At the r2SCAN+U level, Li2NiMnP2O8 (space group P2_1/m) shows a net magnetic moment μ of 0.0 Bohr magnetons per atom.